a-In–Ga–Zn–O with cation ratio In:Ga:Zn = 3:1:1, O atom (of a hydroxyl; neighbours Zn at 2.10 Å (which has 5 O), In at 2.21 Å (4 O), In at 2.30 Å (6 O); H at 0.968 Å; 0.97 Å from the defect) at interstitial H (charge -1; as a hydroxyl; nearest metals Zn at 2.4 Å, Zn at 2.7 Å, In at 2.7 Å, In at 2.9 Å and In at 2.9 Å) by LAK ΔSCF on r2SCAN geometries (remark: a learned potential made the glass; metals trap two of the electrons, and in HSE06 such forms are almost never as stable as charge +1; includes a lasting rearrangement of the glass; without the cell's charged background, about 0.2 eV higher per unit of positive charge) -> core-level O 1s binding-energy shift (relative to its element's mean in the defect-free film) 1.84 eV
amorphous In-Ga-Zn oxide (In:Ga:Zn = 3:2:1), O atom (of a hydroxyl; neighbours Zn at 2.04 Å (which has 5 O), Zn at 2.15 Å (3 O), In at 2.51 Å (6 O); H at 0.993 Å; 0.99 Å from the defect) at interstitial H (charge -1; as a hydroxyl; nearest metals Zn at 2.2 Å, Zn at 2.4 Å, Zn at 2.5 Å, In at 3.0 Å and In at 3.1 Å) by r2SCAN ΔSCF (remark: a learned potential made the glass; the structure isn't a minimum in HSE06; it may ionize in a larger cell; metals trap two of the electrons, and in HSE06 such forms are almost never as stable as charge +1; without the cell's charged background, about 0.2 eV higher per unit of positive charge) -> core-level O 1s binding-energy shift (relative to its element's mean in the defect-free film) 0.53 eV
a-In–Ga–Zn–O with cation ratio In:Ga:Zn = 1:3:6, O atom (of those within 4 Å) whose 1s level changes most at an O vacancy (charge +2) by HSE06 ΔSCF on r2SCAN geometries (remark: not checked against measurements; a learned potential made the glass; without the cell's charged background, about 0.2 eV higher per unit of positive charge; some sites aren't minima in HSE06; most sites include a lasting rearrangement of the glass) -> core-level O 1s binding-energy shift (relative to its element's mean in the defect-free film, mean over the 6 sites where it's bonded to 1 Ga and 3 Zn) 0.88 eV, core-level O 1s binding-energy shift (relative to its element's mean in the defect-free film, mean over the 4 sites where it's bonded to 1 In, 1 Ga and 1 Zn) -0.05 eV, core-level O 1s binding-energy shift (relative to its element's mean in the defect-free film, mean over the 7 sites where it's bonded to 1 In, 1 Ga and 2 Zn) 0.63 eV, core-level O 1s binding-energy shift (relative to its element's mean in the defect-free film, mean over the 3 sites where it's bonded to 1 In and 3 Zn) 0.10 eV, core-level O 1s binding-energy shift (relative to its element's mean in the defect-free film, mean over the 3 sites where it's bonded to 4 Zn) 0.43 eV
a-In–Ga–Zn–O with cation ratio In:Ga:Zn = 10:1:1, O atom (of a hydroxyl; neighbours Zn at 2.09 Å (which has 5 O), In at 2.20 Å (6 O), In at 2.29 Å (5 O); H at 0.969 Å; 0.97 Å from the defect) at interstitial H (charge -1; as a hydroxyl; nearest metals Zn at 2.5 Å, In at 2.6 Å, In at 2.8 Å, In at 2.9 Å and In at 3.3 Å) by LAK ΔSCF on r2SCAN geometries (remark: a learned potential made the glass; it may ionize in a larger cell; metals trap two of the electrons, and in HSE06 such forms are almost never as stable as charge +1; without the cell's charged background, about 0.2 eV higher per unit of positive charge) -> core-level O 1s binding-energy shift (relative to its element's mean in the defect-free film) 1.55 eV
a-In–Ga–Zn–O with cation ratio In:Ga:Zn = 2:3:1, O atom (neighbours Ga at 1.89 Å (which has 4 O), Ga at 1.97 Å (4 O), In at 2.20 Å (5 O); 1.97 Å from the defect) at an O vacancy (charge +2; the missing O was bonded to 1 In and 2 Ga; nearest metals Ga at 2.0 Å, In at 2.0 Å, Ga at 3.0 Å, Ga at 3.1 Å and Ga at 3.5 Å) by r2SCAN ΔSCF (remark: not checked against measurements; a learned potential made the glass; without the cell's charged background, about 0.2 eV higher per unit of positive charge) -> core-level O 1s binding-energy shift (relative to its element's mean in the defect-free film) 0.66 eV
4H-SiC substrate with its polar faces covered by nitrided SiO2, O atom (bonded to 1 C at 1.43 Å and 1 Si at 1.62 Å with an angle of 137°; 2.6 Å from the defect's centre; 0.6 Å into the amorphous SiO2 from the interface at the C face (000-1) of 4H-SiC) at interstitial H (charge +1; 0.1 Å into the amorphous SiO2 from the interface at the C face (000-1) of 4H-SiC) in a stack by r2SCAN ΔSCF on HSE06 geometries (remark: atoms' shifts narrowly missed their lab check; one small model of the interface) -> core-level O 1s binding-energy shift (relative to the mean line inside the amorphous SiO2 without the defect) 0.24 eV
a-In–Ga–Zn–O with cation ratio In:Ga:Zn = 4:1:1, O atom (of a hydroxyl; neighbours In at 2.25 Å (which has 6 O), In at 2.36 Å (6 O), In at 2.37 Å (4 O); H at 0.999 Å; 1.0 Å from the defect) at interstitial H (charge -1; as a hydroxyl; nearest metals In at 2.6 Å, In at 2.6 Å, In at 2.7 Å, Ga at 3.1 Å and In at 3.1 Å) by LAK ΔSCF on r2SCAN geometries (remark: a learned potential made the glass; metals trap two of the electrons, and in HSE06 such forms are almost never as stable as charge +1; includes a lasting rearrangement of the glass; without the cell's charged background, about 0.2 eV higher per unit of positive charge) -> core-level O 1s binding-energy shift (relative to its element's mean in the defect-free film) 1.53 eV
amorphous In-Ga oxide (In:Ga = 3:1), O atom (of a hydroxyl; neighbours In at 2.24 Å (which has 6 O), In at 2.28 Å (5 O), In at 2.33 Å (6 O); H at 1.004 Å; 1.0 Å from the defect) at interstitial H (charge +1; as a hydroxyl; nearest metals In at 2.6 Å, In at 2.6 Å, In at 2.6 Å, In at 2.8 Å and In at 3.2 Å) by r2SCAN ΔSCF (remark: a learned potential made the glass; includes a lasting rearrangement of the glass; without the cell's charged background, about 0.2 eV higher per unit of positive charge) -> core-level O 1s binding-energy shift (relative to its element's mean in the defect-free film) 0.94 eV
HfZrO4 (space group Pc), Ta on Hf's site next to a vacancy of O, polar orthorhombic phase, Hf and Zr in alternate (001) planes, charge -3, on the O site with 2 Zr at 2.04 to 2.16 Å and 1 Hf at 2.13 Å, atom: O with 1 Ta at 2.07 Å, 1 Zr at 2.08 Å and 1 Hf at 2.11 Å, 2.1 Å from the defect by r2SCAN ΔSCF (remark: such values missed their lab check) -> core-level O 1s binding-energy shift (relative to the same site in the perfect crystal) -0.60 eV, core-level O 1s binding-energy shift (relative to the mean over O's sites in the perfect crystal) -0.82 eV, initial-state part of the O 1s shift (relative to the same site in the perfect crystal) -0.43 eV, final-state (screening) part of the O 1s shift (relative to the same site in the perfect crystal) -0.17 eV
amorphous In-Ga-Zn oxide (In:Ga:Zn = 2:1:3), O atom (of a hydroxyl; neighbours Zn at 1.95 Å (which has 4 O), Zn at 2.03 Å (5 O), In at 2.40 Å (5 O); H at 0.970 Å; 0.97 Å from the defect) at interstitial H (charge -1; as a hydroxyl; nearest metals Zn at 2.5 Å, Zn at 2.5 Å, In at 2.7 Å, Ga at 2.7 Å and Zn at 3.2 Å) by r2SCAN ΔSCF (remark: a learned potential made the glass; it may ionize in a larger cell; metals trap two of the electrons, and in HSE06 such forms are almost never as stable as charge +1; without the cell's charged background, about 0.2 eV higher per unit of positive charge) -> core-level O 1s binding-energy shift (relative to its element's mean in the defect-free film) 1.91 eV
a-In–Ga–Zn–O with cation ratio In:Ga:Zn = 2:1:2, O atom (neighbours Ga at 1.93 Å (which has 3 O), In at 2.06 Å (5 O), In at 2.08 Å (4 O); 2.99 Å from the defect) at an O vacancy (charge 0; the missing O was bonded to 1 In, 1 Ga and 1 Zn; nearest metals Ga at 1.7 Å, Zn at 1.8 Å, Zn at 2.6 Å, In at 2.9 Å and Ga at 3.7 Å) by HSE06 ΔSCF on r2SCAN geometries (remark: not checked against measurements; a learned potential made the glass) -> core-level O 1s binding-energy shift (relative to its element's mean in the defect-free film) -0.04 eV
orthorhombic Hf0.5Zr0.5O2(100) slab supported on non-crystalline SiO2, O atom (bonded to 2 Hf at 2.01 to 2.28 Å and 1 Zr at 2.09 Å; 3.2 Å from the defect's centre; 2.9 Å into the orthorhombic Hf0.5Zr0.5O2 from the interface) at an O vacancy (charge -2; 4.5 Å into the orthorhombic Hf0.5Zr0.5O2 from the interface) in a stack by HSE06 ΔSCF (remark: atoms' shifts narrowly missed their lab check; one small model of the interface; the alloy is an ordered stand-in) -> core-level O 1s binding-energy shift (relative to the mean line inside the orthorhombic Hf0.5Zr0.5O2 without the defect) -1.06 eV
amorphous In-Zn-O with In:Zn = 1:1, O atom (neighbours Zn at 1.97 Å (which has 4 O), In at 2.07 Å (6 O), Zn at 2.08 Å (4 O), In at 2.31 Å (6 O)), defect-free, melt-quenched sample 5 by HSE06 ΔSCF on r2SCAN geometries (remark: not checked against measurements; a learned potential made the glass) -> core-level O 1s binding-energy shift (relative to its element's mean in the defect-free film) -0.03 eV
HfO2/SiO2/(001) Si heterostructure, O atom (bonded to 1 Si at 1.62 Å and 1 Sb at 2.01 Å with an angle of 148°; bonded to the added Sb; 0.1 Å into the amorphous SiO2 from the Si/SiO2 interface at the channel's upper face) at a Si dangling bond (backed by two Si and one O) with Sb in place of the Si (charge 0; 0.3 Å into the Si from the Si/SiO2 interface at the channel's upper face) in a stack by PBEsol ΔSCF on HSE06 geometries (remark: atoms' shifts narrowly missed their lab check; one small model of the interface) -> core-level O 1s binding-energy shift (relative to the same atom without the defect) -0.86 eV, initial-state part of the O 1s shift (relative to the same atom without the defect) -0.45 eV, final-state (screening) part of the O 1s shift (relative to the same atom without the defect) -0.41 eV
amorphous Ga-Zn-O with Ga:Zn = 1:1, O atom (neighbours Ga at 1.80 Å (which has 4 O), Zn at 1.95 Å (4 O), Zn at 1.98 Å (4 O); 3.4 Å from the defect) at an O vacancy (charge 0; the missing O was bonded to 2 Ga and 1 Zn; nearest metals Ga at 1.5 Å, Ga at 1.7 Å, Zn at 2.5 Å, Ga at 3.5 Å and Ga at 3.8 Å) by r2SCAN ΔSCF (remark: not checked against measurements; a learned potential made the glass) -> core-level O 1s binding-energy shift (relative to its element's mean in the defect-free film) -0.05 eV
AlN(10-10) fully covered with Al-NH2 and N-H groups (one NH2 per top Al, one H per top N), O atom (bonded to Mo; accepting an H bond from N; one of 2 alike) of intact adsorbed MoO2Cl2, at a coverage of 1.08/nm² by r2SCAN ΔSCF on r2SCAN+rVV10 geometries (remark: not checked against measurements; less sure, as electrons probably drifted into a level that the hole pulls down) -> core-level O 1s binding-energy shift (relative to O bonded to Mo in gaseous MoO2Cl2) -3.66 eV, final-state (screening) part of the O 1s shift (relative to O bonded to Mo in gaseous MoO2Cl2) -1.40 eV